According to HISS, Cd3S2Te (Cm, #8) has a computed widest gap near the Fermi level of 1.881 eV and a computed gap between filled and empty levels of 1.881 eV. At the DFT-PBEsol level, the (100) surface of Ba2OHI (C2/m) (6.1 Å film) shows a surface energy of 0.32 J/m². At the DFT-r2SCAN level, the (10-10) surface of SrNi2Ge (R-3m) (9.4 Å film) shows a work function of 3.53 eV. At the DFT-PBEsol level, Ga-site Mo (Mo_Ga) in GaInS3 (P6_1, #169) (1 in every 6 substituted) shows a net spin moment of the cell of 1 μB and a largest spin moment on one atom of 0.557 μB.